Relaxed structures from a DFT study of an adlayer of dmap on Al-terminated NiAl(100)

They can include metastable forms and reference structures, such as a clean host or a free molecule. Learned potentials proposed many of the starting structures, and made any amorphous part.

A slab (Al48C5H12NNi36O), relaxed in rev-vdW-DF2 with the first 48 atoms held:
103
Lattice="10.3862 0 0 -3.9947 9.5872 0 0 0 30" pbc="T T F"
Al 1.997 0.4 6
Al 5.992 1.198 6
Al -0.399 1.997 6
Al 3.595 2.796 6
Al 7.59 3.595 6
Al 1.198 4.394 6
Al 5.193 5.193 6
Al -1.198 5.992 6
Al 2.796 6.791 6
Al 6.791 7.59 6
Al 0.399 8.389 6
Al 4.394 9.188 6
Ni 0 0 7.44
Ni 3.995 0.799 7.44
Ni 7.989 1.598 7.44
Ni 1.598 2.397 7.44
Ni 5.593 3.196 7.44
Ni -0.799 3.995 7.44
Ni 3.196 4.794 7.44
Ni 7.19 5.593 7.44
Ni 0.799 6.392 7.44
Ni 4.794 7.19 7.44
Ni -1.598 7.989 7.44
Ni 2.397 8.788 7.44
Al 1.997 0.4 8.881
Al 5.992 1.198 8.881
Al -0.399 1.997 8.881
Al 3.595 2.796 8.881
Al 7.59 3.595 8.881
Al 1.198 4.394 8.881
Al 5.193 5.193 8.881
Al -1.198 5.992 8.881
Al 2.796 6.791 8.881
Al 6.791 7.59 8.881
Al 0.399 8.389 8.881
Al 4.394 9.188 8.881
Ni 0 0 10.321
Ni 3.995 0.799 10.321
Ni 7.989 1.598 10.321
Ni 1.598 2.397 10.321
Ni 5.593 3.196 10.321
Ni -0.799 3.995 10.321
Ni 3.196 4.794 10.321
Ni 7.19 5.593 10.321
Ni 0.799 6.392 10.321
Ni 4.794 7.19 10.321
Ni -1.598 7.989 10.321
Ni 2.397 8.788 10.321
Al 1.993 0.398 11.74
Al 5.973 1.209 11.768
Al -0.41 2.018 11.76
Al 3.596 2.796 11.778
Al 7.575 3.629 11.789
Al 1.172 4.371 11.783
Al 5.196 5.22 11.792
Al -1.196 5.948 11.781
Al 2.827 6.801 11.783
Al 6.794 7.557 11.781
Al 0.445 8.38 11.752
Al 4.382 9.2 11.753
Ni -1.538 7.969 13.1
Ni 10.377 0.009 13.166
Ni 3.956 0.759 13.185
Ni 7.958 1.638 13.18
Ni 3.149 4.77 13.207
Ni 0.856 6.377 13.212
Ni 1.58 2.329 13.269
Ni 5.571 3.272 13.328
Ni 4.827 7.322 13.326
Ni 2.438 8.795 13.313
Ni -0.859 3.947 13.413
Ni 7.203 5.559 13.41
Al 2.018 0.307 14.618
Al 5.908 1.204 14.553
Al -0.39 1.929 14.612
Al 3.56 2.757 14.625
Al 1.205 4.367 14.634
Al 5.107 5.284 14.578
Al -1.135 6.062 14.586
Al 6.889 7.641 14.633
Al 0.403 8.376 14.619
Al 4.416 9.309 14.646
Al 7.552 3.53 14.749
Al 2.807 6.782 14.652
O 9.185 0.89 15.998
N 7.641 3.403 16.99
H 6.779 1.482 17.104
H 5.522 3.492 17.148
H -0.648 3.791 17.131
H 6.351 5.083 17.135
H -1.693 5.22 17.253
C 8.897 1.16 17.377
C 6.402 4.048 17.504
C -1.595 4.162 17.541
C 7.641 2.012 17.551
H 3.858 8.873 17.713
H -0.61 1.685 17.792
H 5.622 8.805 17.974
C 4.725 9.425 18.113
H 7.452 2.101 18.639
H -1.587 4.085 18.644
H 6.413 4.056 18.609
H 8.562 -0.001 19.19

A slab (Al48C5H12NNi36O), relaxed in rev-vdW-DF2 with the first 48 atoms held:
103
Lattice="10.3862 0 0 -3.9947 9.5872 0 0 0 30" pbc="T T F"
Al 1.997 0.4 6
Al 5.992 1.198 6
Al -0.399 1.997 6
Al 3.595 2.796 6
Al 7.59 3.595 6
Al 1.198 4.394 6
Al 5.193 5.193 6
Al -1.198 5.992 6
Al 2.796 6.791 6
Al 6.791 7.59 6
Al 0.399 8.389 6
Al 4.394 9.188 6
Ni 0 0 7.44
Ni 3.995 0.799 7.44
Ni 7.989 1.598 7.44
Ni 1.598 2.397 7.44
Ni 5.593 3.196 7.44
Ni -0.799 3.995 7.44
Ni 3.196 4.794 7.44
Ni 7.19 5.593 7.44
Ni 0.799 6.392 7.44
Ni 4.794 7.19 7.44
Ni -1.598 7.989 7.44
Ni 2.397 8.788 7.44
Al 1.997 0.4 8.881
Al 5.992 1.198 8.881
Al -0.399 1.997 8.881
Al 3.595 2.796 8.881
Al 7.59 3.595 8.881
Al 1.198 4.394 8.881
Al 5.193 5.193 8.881
Al -1.198 5.992 8.881
Al 2.796 6.791 8.881
Al 6.791 7.59 8.881
Al 0.399 8.389 8.881
Al 4.394 9.188 8.881
Ni 0 0 10.321
Ni 3.995 0.799 10.321
Ni 7.989 1.598 10.321
Ni 1.598 2.397 10.321
Ni 5.593 3.196 10.321
Ni -0.799 3.995 10.321
Ni 3.196 4.794 10.321
Ni 7.19 5.593 10.321
Ni 0.799 6.392 10.321
Ni 4.794 7.19 10.321
Ni -1.598 7.989 10.321
Ni 2.397 8.788 10.321
Al 5.191 5.194 11.749
Al 4.375 9.191 11.747
Al 1.983 0.387 11.8
Al 5.97 1.214 11.768
Al -0.395 1.966 11.767
Al 3.587 2.803 11.783
Al 7.605 3.561 11.75
Al 1.212 4.427 11.794
Al -1.15 6.003 11.778
Al 2.774 6.797 11.765
Al 6.828 7.592 11.771
Al 0.368 8.392 11.792
Ni 7.241 5.541 13.122
Ni 1.581 2.429 13.227
Ni 5.606 3.243 13.202
Ni -0.777 3.921 13.193
Ni 4.796 7.202 13.159
Ni 2.346 8.817 13.193
Ni 3.921 0.806 13.326
Ni 7.996 1.555 13.278
Ni 3.234 4.853 13.295
Ni 6.316 9.524 13.27
Ni 0.849 6.495 13.44
Ni -1.554 7.974 13.392
Al 1.894 0.42 14.629
Al 5.969 1.267 14.563
Al 3.6 2.848 14.617
Al 7.605 3.582 14.622
Al 1.205 4.404 14.64
Al 5.285 5.217 14.618
Al -1.208 5.885 14.558
Al 2.893 6.844 14.624
Al 6.786 7.502 14.606
Al 4.337 9.14 14.623
Al -0.399 1.972 14.651
Al 0.42 8.472 14.768
O 3.571 8.01 15.991
N 0.494 8.373 16.999
H -0.532 6.511 17.122
H -1.588 7.956 17.1
H 5.086 0.828 17.228
H 1.758 6.692 17.212
H 3.337 0.541 17.275
C 3.069 8.4 17.283
H 2.957 9.502 17.275
C -0.645 7.545 17.483
C 4.311 0.139 17.59
C 1.727 7.737 17.572
H 5.078 8.431 18.067
C 4.1 8.008 18.337
H 4.204 6.913 18.384
H -0.659 7.541 18.588
H 4.348 0.073 18.692
H 1.584 7.702 18.668
H 3.813 8.387 19.329

A slab (Al48C5H12NNi36O), relaxed in rev-vdW-DF2 with the first 48 atoms held:
103
Lattice="10.3862 0 0 -3.9947 9.5872 0 0 0 30" pbc="T T F"
Al 1.997 0.4 6
Al 5.992 1.198 6
Al -0.399 1.997 6
Al 3.595 2.796 6
Al 7.59 3.595 6
Al 1.198 4.394 6
Al 5.193 5.193 6
Al -1.198 5.992 6
Al 2.796 6.791 6
Al 6.791 7.59 6
Al 0.399 8.389 6
Al 4.394 9.188 6
Ni 0 0 7.44
Ni 3.995 0.799 7.44
Ni 7.989 1.598 7.44
Ni 1.598 2.397 7.44
Ni 5.593 3.196 7.44
Ni -0.799 3.995 7.44
Ni 3.196 4.794 7.44
Ni 7.19 5.593 7.44
Ni 0.799 6.392 7.44
Ni 4.794 7.19 7.44
Ni -1.598 7.989 7.44
Ni 2.397 8.788 7.44
Al 1.997 0.4 8.881
Al 5.992 1.198 8.881
Al -0.399 1.997 8.881
Al 3.595 2.796 8.881
Al 7.59 3.595 8.881
Al 1.198 4.394 8.881
Al 5.193 5.193 8.881
Al -1.198 5.992 8.881
Al 2.796 6.791 8.881
Al 6.791 7.59 8.881
Al 0.399 8.389 8.881
Al 4.394 9.188 8.881
Ni 0 0 10.321
Ni 3.995 0.799 10.321
Ni 7.989 1.598 10.321
Ni 1.598 2.397 10.321
Ni 5.593 3.196 10.321
Ni -0.799 3.995 10.321
Ni 3.196 4.794 10.321
Ni 7.19 5.593 10.321
Ni 0.799 6.392 10.321
Ni 4.794 7.19 10.321
Ni -1.598 7.989 10.321
Ni 2.397 8.788 10.321
Al 5.191 5.194 11.749
Al 4.376 9.191 11.748
Al 1.982 0.387 11.802
Al 5.97 1.214 11.767
Al -0.395 1.965 11.768
Al 3.587 2.801 11.783
Al 7.605 3.56 11.75
Al 1.211 4.427 11.793
Al -1.151 6.003 11.778
Al 2.774 6.796 11.764
Al 6.828 7.593 11.772
Al 0.367 8.392 11.792
Ni 7.241 5.541 13.122
Ni 1.58 2.429 13.225
Ni 5.606 3.241 13.203
Ni -0.777 3.922 13.193
Ni 4.795 7.204 13.158
Ni 2.348 8.814 13.19
Ni 3.924 0.805 13.328
Ni 7.998 1.555 13.277
Ni 3.235 4.849 13.292
Ni 6.315 9.524 13.278
Ni 0.846 6.493 13.435
Ni -1.554 7.976 13.394
Al 1.897 0.423 14.631
Al 5.972 1.265 14.562
Al 3.599 2.847 14.618
Al 7.605 3.582 14.622
Al 1.205 4.403 14.639
Al 5.285 5.216 14.617
Al -1.209 5.886 14.561
Al 2.89 6.838 14.619
Al 6.784 7.5 14.608
Al 4.331 9.139 14.629
Al -0.398 1.973 14.651
Al 0.424 8.469 14.768
O 3.558 8.002 15.988
N 0.509 8.371 17.003
H -0.566 6.538 17.13
H -1.583 8.009 17.104
H 5.159 0.807 17.226
H 1.732 6.659 17.2
H 3.403 0.57 17.279
C 3.086 8.332 17.307
H 3.017 9.434 17.367
C -0.651 7.575 17.489
C 4.365 0.142 17.591
C 1.724 7.7 17.574
H 5.1 8.236 18.071
H 4.173 6.735 18.298
C 4.109 7.834 18.323
H -0.665 7.574 18.594
H 4.404 0.076 18.694
H 1.574 7.653 18.669
H 3.845 8.156 19.342

A slab (Al48C5H12NNi36O), relaxed in rev-vdW-DF2 with the first 48 atoms held:
103
Lattice="10.3862 0 0 -3.9947 9.5872 0 0 0 30" pbc="T T F"
Al 1.997 0.4 6
Al 5.992 1.198 6
Al -0.399 1.997 6
Al 3.595 2.796 6
Al 7.59 3.595 6
Al 1.198 4.394 6
Al 5.193 5.193 6
Al -1.198 5.992 6
Al 2.796 6.791 6
Al 6.791 7.59 6
Al 0.399 8.389 6
Al 4.394 9.188 6
Ni 0 0 7.44
Ni 3.995 0.799 7.44
Ni 7.989 1.598 7.44
Ni 1.598 2.397 7.44
Ni 5.593 3.196 7.44
Ni -0.799 3.995 7.44
Ni 3.196 4.794 7.44
Ni 7.19 5.593 7.44
Ni 0.799 6.392 7.44
Ni 4.794 7.19 7.44
Ni -1.598 7.989 7.44
Ni 2.397 8.788 7.44
Al 1.997 0.4 8.881
Al 5.992 1.198 8.881
Al -0.399 1.997 8.881
Al 3.595 2.796 8.881
Al 7.59 3.595 8.881
Al 1.198 4.394 8.881
Al 5.193 5.193 8.881
Al -1.198 5.992 8.881
Al 2.796 6.791 8.881
Al 6.791 7.59 8.881
Al 0.399 8.389 8.881
Al 4.394 9.188 8.881
Ni 0 0 10.321
Ni 3.995 0.799 10.321
Ni 7.989 1.598 10.321
Ni 1.598 2.397 10.321
Ni 5.593 3.196 10.321
Ni -0.799 3.995 10.321
Ni 3.196 4.794 10.321
Ni 7.19 5.593 10.321
Ni 0.799 6.392 10.321
Ni 4.794 7.19 10.321
Ni -1.598 7.989 10.321
Ni 2.397 8.788 10.321
Al 2.008 0.376 11.777
Al 5.968 1.17 11.769
Al -0.401 2.034 11.76
Al 3.594 2.757 11.765
Al 7.609 3.618 11.762
Al 1.196 4.414 11.786
Al 5.223 5.209 11.751
Al -1.181 6.005 11.795
Al 2.77 6.793 11.791
Al 6.817 7.594 11.775
Al 0.396 8.376 11.806
Al 4.351 9.174 11.759
Ni 5.598 3.211 13.137
Ni 10.304 0.049 13.159
Ni 7.979 1.599 13.171
Ni 1.604 2.383 13.214
Ni 3.271 4.755 13.185
Ni 4.802 7.188 13.193
Ni -0.804 4.046 13.322
Ni 7.25 5.622 13.312
Ni 3.976 0.718 13.374
Ni 0.759 6.422 13.409
Ni -1.542 7.948 13.379
Ni 2.328 8.774 13.37
Al 1.889 0.397 14.564
Al 6.008 1.276 14.565
Al -0.425 2.019 14.617
Al 3.623 2.786 14.613
Al 7.55 3.554 14.599
Al 1.279 4.361 14.583
Al 5.234 5.185 14.614
Al 2.861 6.727 14.597
Al 6.744 7.651 14.58
Al 4.381 9.193 14.598
Al -1.213 5.958 14.78
Al 0.405 8.384 14.832
O -1.451 6.159 16.501
H 1.303 6.457 17.032
N 0.422 8.376 17.033
H 5.579 0.572 17.1
H 3.22 0.52 17.235
H -1.689 8.565 17.221
H 2.532 8.642 17.157
H 0.27 4.263 17.494
C 1.613 9.134 17.503
C 0.545 6.997 17.627
C -0.779 9.063 17.578
C -0.746 6.179 17.706
C -0.411 4.769 18.198
H -1.335 4.177 18.26
H -1.406 6.648 18.465
H 1.609 9.184 18.606
H 0.938 7.11 18.654
H -0.751 9.049 18.682
H 0.063 4.792 19.192

A slab (Al48C5H12NNi36O), relaxed in rev-vdW-DF2 with the first 48 atoms held:
103
Lattice="10.3862 0 0 -3.9947 9.5872 0 0 0 30" pbc="T T F"
Al 1.997 0.4 6
Al 5.992 1.198 6
Al -0.399 1.997 6
Al 3.595 2.796 6
Al 7.59 3.595 6
Al 1.198 4.394 6
Al 5.193 5.193 6
Al -1.198 5.992 6
Al 2.796 6.791 6
Al 6.791 7.59 6
Al 0.399 8.389 6
Al 4.394 9.188 6
Ni 0 0 7.44
Ni 3.995 0.799 7.44
Ni 7.989 1.598 7.44
Ni 1.598 2.397 7.44
Ni 5.593 3.196 7.44
Ni -0.799 3.995 7.44
Ni 3.196 4.794 7.44
Ni 7.19 5.593 7.44
Ni 0.799 6.392 7.44
Ni 4.794 7.19 7.44
Ni -1.598 7.989 7.44
Ni 2.397 8.788 7.44
Al 1.997 0.4 8.881
Al 5.992 1.198 8.881
Al -0.399 1.997 8.881
Al 3.595 2.796 8.881
Al 7.59 3.595 8.881
Al 1.198 4.394 8.881
Al 5.193 5.193 8.881
Al -1.198 5.992 8.881
Al 2.796 6.791 8.881
Al 6.791 7.59 8.881
Al 0.399 8.389 8.881
Al 4.394 9.188 8.881
Ni 0 0 10.321
Ni 3.995 0.799 10.321
Ni 7.989 1.598 10.321
Ni 1.598 2.397 10.321
Ni 5.593 3.196 10.321
Ni -0.799 3.995 10.321
Ni 3.196 4.794 10.321
Ni 7.19 5.593 10.321
Ni 0.799 6.392 10.321
Ni 4.794 7.19 10.321
Ni -1.598 7.989 10.321
Ni 2.397 8.788 10.321
Al 2.797 6.787 11.741
Al 1.995 0.431 11.78
Al 6.012 1.186 11.768
Al -0.378 2.011 11.789
Al 3.614 2.79 11.751
Al 7.625 3.594 11.791
Al 1.165 4.386 11.779
Al 5.216 5.19 11.761
Al -1.243 5.979 11.781
Al 6.779 7.558 11.788
Al 0.374 8.425 11.75
Al 4.397 9.186 11.781
Ni 0.755 6.436 13.099
Ni 5.638 3.18 13.183
Ni 3.206 4.784 13.164
Ni -1.632 8.044 13.214
Ni 2.372 8.742 13.183
Ni 6.394 9.543 13.215
Ni 3.991 0.836 13.301
Ni 8.068 1.603 13.327
Ni 1.704 2.476 13.305
Ni 4.739 7.141 13.277
Ni -0.838 4.001 13.414
Ni 7.166 5.517 13.42
Al 6.03 1.125 14.562
Al -0.283 1.961 14.573
Al 3.688 2.852 14.648
Al 1.21 4.498 14.635
Al 5.123 5.165 14.615
Al -1.162 6.084 14.582
Al 2.699 6.774 14.607
Al 6.763 7.588 14.64
Al 0.388 8.387 14.617
Al 4.371 9.137 14.625
Al 1.993 0.417 14.651
Al 7.546 3.531 14.754
O 4.461 4.014 15.996
N 7.427 3.56 16.994
H 8.224 1.589 17.132
H 5.978 2.062 17.136
H -0.943 2.904 17.121
H 7.157 5.675 17.106
H -1.555 5.113 17.28
C 4.812 3.844 17.375
C 8.453 2.601 17.493
C 7.786 4.892 17.543
C 6.126 3.071 17.563
H 5.201 5.988 17.606
H 4.065 3.145 17.802
C 4.65 5.175 18.101
H 3.587 5.456 18.093
H 8.465 2.607 18.598
H 7.683 4.888 18.643
H 6.271 2.951 18.655
H 4.991 5.103 19.145

A slab (Al48C10H24N2Ni36O2), relaxed in rev-vdW-DF2 with the first 48 atoms held:
122
Lattice="10.3862 0 0 -3.9947 9.5872 0 0 0 30" pbc="T T F"
Al 1.997 0.4 6
Al 5.992 1.198 6
Al -0.399 1.997 6
Al 3.595 2.796 6
Al 7.59 3.595 6
Al 1.198 4.394 6
Al 5.193 5.193 6
Al -1.198 5.992 6
Al 2.796 6.791 6
Al 6.791 7.59 6
Al 0.399 8.389 6
Al 4.394 9.188 6
Ni 0 0 7.44
Ni 3.995 0.799 7.44
Ni 7.989 1.598 7.44
Ni 1.598 2.397 7.44
Ni 5.593 3.196 7.44
Ni -0.799 3.995 7.44
Ni 3.196 4.794 7.44
Ni 7.19 5.593 7.44
Ni 0.799 6.392 7.44
Ni 4.794 7.19 7.44
Ni -1.598 7.989 7.44
Ni 2.397 8.788 7.44
Al 1.997 0.4 8.881
Al 5.992 1.198 8.881
Al -0.399 1.997 8.881
Al 3.595 2.796 8.881
Al 7.59 3.595 8.881
Al 1.198 4.394 8.881
Al 5.193 5.193 8.881
Al -1.198 5.992 8.881
Al 2.796 6.791 8.881
Al 6.791 7.59 8.881
Al 0.399 8.389 8.881
Al 4.394 9.188 8.881
Ni 0 0 10.321
Ni 3.995 0.799 10.321
Ni 7.989 1.598 10.321
Ni 1.598 2.397 10.321
Ni 5.593 3.196 10.321
Ni -0.799 3.995 10.321
Ni 3.196 4.794 10.321
Ni 7.19 5.593 10.321
Ni 0.799 6.392 10.321
Ni 4.794 7.19 10.321
Ni -1.598 7.989 10.321
Ni 2.397 8.788 10.321
Al 7.612 3.551 11.74
Al 5.2 5.204 11.732
Al 2.747 6.795 11.74
Al 1.98 0.374 11.814
Al 6.006 1.218 11.773
Al -0.386 1.951 11.778
Al 3.593 2.792 11.772
Al 1.211 4.415 11.773
Al -1.158 6 11.769
Al 6.808 7.616 11.793
Al 0.351 8.383 11.778
Al 4.386 9.228 11.769
Ni 7.256 5.537 13.098
Ni 4.718 7.23 13.098
Ni 4.004 0.809 13.244
Ni 1.604 2.41 13.243
Ni 5.604 3.252 13.209
Ni -0.766 3.928 13.171
Ni 3.243 4.825 13.209
Ni 2.323 8.793 13.171
Ni 8.09 1.597 13.431
Ni 0.76 6.484 13.431
Ni -1.592 7.911 13.42
Ni 6.316 9.563 13.42
Al 2.003 0.408 14.603
Al 5.999 1.261 14.568
Al 3.624 2.84 14.632
Al 7.571 3.63 14.57
Al 1.254 4.425 14.568
Al 5.237 5.259 14.56
Al -1.245 5.831 14.632
Al 2.835 6.787 14.57
Al 6.716 7.477 14.608
Al 4.263 9.083 14.632
Al -0.318 2.038 14.735
Al 0.405 8.479 14.735
O 8.367 4.616 15.999
O 3.439 7.901 15.999
N -0.456 2.126 17.033
N 0.539 8.387 17.033
H 0.364 0.173 17.102
H 8.973 0.244 17.12
H 7.832 2.281 17.106
H 1.49 6.51 17.106
H -0.83 6.779 17.119
H -1.579 8.392 17.101
H 5.53 0.672 17.244
H 0.889 3.766 17.244
H 3.765 0.746 17.294
H 1.636 2.166 17.295
C 8.563 4.288 17.375
C 3.061 7.957 17.375
C 9.885 0.722 17.5
C -0.74 7.805 17.5
C 4.634 0.156 17.618
C 0.757 2.741 17.619
C 8.702 2.783 17.572
C 1.618 7.506 17.573
H -0.897 4.788 17.713
H 3.165 9.005 17.713
H 6.455 4.297 17.898
H 3.881 6.016 17.899
H 7.243 5.881 17.998
H 5.039 7.352 17.999
C 7.384 4.809 18.197
C 3.995 7.071 18.198
H 9.881 0.687 18.607
H -0.771 7.788 18.607
H 4.662 0.093 18.724
H 8.668 2.581 18.663
H 0.687 2.743 18.725
H 1.445 7.397 18.663
H 7.55 4.659 19.276
H 3.793 7.167 19.276

A slab (Al48C10H24N2Ni36O2), relaxed in rev-vdW-DF2 with the first 48 atoms held:
122
Lattice="10.3862 0 0 -3.9947 9.5872 0 0 0 30" pbc="T T F"
Al 1.997 0.4 6
Al 5.992 1.198 6
Al -0.399 1.997 6
Al 3.595 2.796 6
Al 7.59 3.595 6
Al 1.198 4.394 6
Al 5.193 5.193 6
Al -1.198 5.992 6
Al 2.796 6.791 6
Al 6.791 7.59 6
Al 0.399 8.389 6
Al 4.394 9.188 6
Ni 0 0 7.44
Ni 3.995 0.799 7.44
Ni 7.989 1.598 7.44
Ni 1.598 2.397 7.44
Ni 5.593 3.196 7.44
Ni -0.799 3.995 7.44
Ni 3.196 4.794 7.44
Ni 7.19 5.593 7.44
Ni 0.799 6.392 7.44
Ni 4.794 7.19 7.44
Ni -1.598 7.989 7.44
Ni 2.397 8.788 7.44
Al 1.997 0.4 8.881
Al 5.992 1.198 8.881
Al -0.399 1.997 8.881
Al 3.595 2.796 8.881
Al 7.59 3.595 8.881
Al 1.198 4.394 8.881
Al 5.193 5.193 8.881
Al -1.198 5.992 8.881
Al 2.796 6.791 8.881
Al 6.791 7.59 8.881
Al 0.399 8.389 8.881
Al 4.394 9.188 8.881
Ni 0 0 10.321
Ni 3.995 0.799 10.321
Ni 7.989 1.598 10.321
Ni 1.598 2.397 10.321
Ni 5.593 3.196 10.321
Ni -0.799 3.995 10.321
Ni 3.196 4.794 10.321
Ni 7.19 5.593 10.321
Ni 0.799 6.392 10.321
Ni 4.794 7.19 10.321
Ni -1.598 7.989 10.321
Ni 2.397 8.788 10.321
Al 7.612 3.551 11.74
Al 5.201 5.204 11.732
Al 2.747 6.795 11.74
Al 1.98 0.374 11.814
Al 6.006 1.218 11.773
Al -0.386 1.951 11.778
Al 3.592 2.792 11.772
Al 1.211 4.415 11.772
Al -1.158 6 11.769
Al 6.808 7.615 11.793
Al 0.351 8.383 11.778
Al 4.386 9.228 11.769
Ni 7.256 5.537 13.098
Ni 4.718 7.23 13.098
Ni 4.004 0.809 13.243
Ni 1.603 2.41 13.243
Ni 5.603 3.251 13.21
Ni -0.766 3.928 13.171
Ni 3.243 4.825 13.209
Ni 2.323 8.793 13.171
Ni 8.089 1.597 13.43
Ni 0.76 6.484 13.432
Ni -1.591 7.911 13.42
Ni 6.317 9.563 13.419
Al 2.003 0.408 14.604
Al 5.999 1.261 14.569
Al 3.624 2.84 14.632
Al 7.571 3.629 14.57
Al 1.254 4.425 14.568
Al 5.237 5.259 14.56
Al -1.245 5.83 14.633
Al 2.836 6.787 14.57
Al 6.716 7.477 14.608
Al 4.264 9.083 14.632
Al -0.319 2.038 14.735
Al 0.405 8.48 14.735
O 8.367 4.613 16
O 3.441 7.901 15.998
N -0.457 2.129 17.033
N 0.539 8.383 17.033
H 0.374 0.18 17.103
H 8.983 0.241 17.122
H 7.831 2.275 17.104
H 1.495 6.509 17.106
H -0.823 6.77 17.119
H -1.579 8.38 17.1
H 5.523 0.672 17.245
H 0.879 3.776 17.243
H 3.758 0.739 17.296
H 1.635 2.18 17.295
C 8.554 4.284 17.376
C 3.063 7.96 17.373
C 9.892 0.725 17.502
C -0.737 7.797 17.499
C 4.63 0.152 17.619
C 0.752 2.75 17.618
C 8.698 2.78 17.572
C 1.621 7.506 17.572
H -0.91 4.787 17.723
H 3.164 9.009 17.709
H 6.442 4.286 17.884
H 3.888 6.022 17.904
H 7.225 5.871 17.995
H 5.042 7.363 18
C 7.368 4.799 18.191
C 3.999 7.079 18.199
H 9.889 0.69 18.609
H -0.769 7.778 18.606
H 4.659 0.088 18.725
H 8.663 2.576 18.662
H 0.683 2.753 18.724
H 1.449 7.396 18.662
H 7.527 4.646 19.271
H 3.796 7.177 19.277

A slab (Al48C10H24N2Ni36O2), relaxed in rev-vdW-DF2 with the first 48 atoms held:
122
Lattice="10.3862 0 0 -3.9947 9.5872 0 0 0 30" pbc="T T F"
Al 1.997 0.4 6
Al 5.992 1.198 6
Al -0.399 1.997 6
Al 3.595 2.796 6
Al 7.59 3.595 6
Al 1.198 4.394 6
Al 5.193 5.193 6
Al -1.198 5.992 6
Al 2.796 6.791 6
Al 6.791 7.59 6
Al 0.399 8.389 6
Al 4.394 9.188 6
Ni 0 0 7.44
Ni 3.995 0.799 7.44
Ni 7.989 1.598 7.44
Ni 1.598 2.397 7.44
Ni 5.593 3.196 7.44
Ni -0.799 3.995 7.44
Ni 3.196 4.794 7.44
Ni 7.19 5.593 7.44
Ni 0.799 6.392 7.44
Ni 4.794 7.19 7.44
Ni -1.598 7.989 7.44
Ni 2.397 8.788 7.44
Al 1.997 0.4 8.881
Al 5.992 1.198 8.881
Al -0.399 1.997 8.881
Al 3.595 2.796 8.881
Al 7.59 3.595 8.881
Al 1.198 4.394 8.881
Al 5.193 5.193 8.881
Al -1.198 5.992 8.881
Al 2.796 6.791 8.881
Al 6.791 7.59 8.881
Al 0.399 8.389 8.881
Al 4.394 9.188 8.881
Ni 0 0 10.321
Ni 3.995 0.799 10.321
Ni 7.989 1.598 10.321
Ni 1.598 2.397 10.321
Ni 5.593 3.196 10.321
Ni -0.799 3.995 10.321
Ni 3.196 4.794 10.321
Ni 7.19 5.593 10.321
Ni 0.799 6.392 10.321
Ni 4.794 7.19 10.321
Ni -1.598 7.989 10.321
Ni 2.397 8.788 10.321
Al 1.991 0.369 11.762
Al 5.972 1.205 11.753
Al -0.399 1.997 11.753
Al 3.615 2.79 11.754
Al 7.596 3.626 11.762
Al 1.219 4.434 11.762
Al 5.225 5.213 11.768
Al -1.212 6.002 11.798
Al 2.796 6.791 11.794
Al 6.805 7.58 11.798
Al 0.368 8.369 11.768
Al 4.374 9.147 11.762
Ni 7.991 1.591 13.101
Ni 1.596 2.404 13.102
Ni 3.993 0.723 13.26
Ni 5.594 3.272 13.261
Ni -0.752 4.027 13.264
Ni 3.337 4.772 13.279
Ni 0.732 6.44 13.328
Ni 4.861 7.142 13.328
Ni 2.256 8.81 13.279
Ni 6.344 9.555 13.264
Ni 7.213 5.618 13.407
Ni -1.62 7.964 13.407
Al 1.943 0.479 14.543
Al 6.019 1.277 14.535
Al 3.569 2.718 14.535
Al 7.644 3.515 14.543
Al 1.292 4.371 14.529
Al 2.796 6.791 14.54
Al 4.301 9.211 14.53
Al -0.399 1.997 14.612
Al 5.23 5.181 14.775
Al -1.169 5.943 14.758
Al 6.762 7.639 14.757
Al 0.363 8.401 14.775
O -1.177 5.894 16.505
O 6.77 7.689 16.505
N 5.174 5.181 17.013
H 1.483 6.584 16.98
H 4.111 6.999 16.981
N 0.419 8.402 17.013
H 5.389 0.701 17.07
H 4.197 3.295 17.069
H 3.104 4.705 17.11
H 2.488 8.88 17.11
H 3.056 0.416 17.223
H 6.53 3.578 17.222
H 7.3 5.192 17.194
H -1.707 8.388 17.195
C 4.063 4.311 17.474
C 1.529 9.272 17.474
H 0.706 4.281 17.578
C 6.436 4.622 17.56
C 4.906 6.538 17.596
C 0.689 7.044 17.595
C -0.843 8.96 17.56
H 4.89 9.302 17.582
C -0.501 6.089 17.7
C 6.096 7.493 17.7
C -0.007 4.754 18.273
C 5.603 8.827 18.276
H -0.856 4.066 18.387
H -1.216 6.52 18.438
H 6.812 7.06 18.436
H -3.932 9.515 18.39
H 4.057 4.266 18.579
H 4.508 6.391 18.619
H 1.086 7.191 18.618
H 1.535 9.317 18.579
H 6.404 4.636 18.666
H -0.812 8.944 18.667
H 0.478 4.885 19.255
H 5.121 8.695 19.258
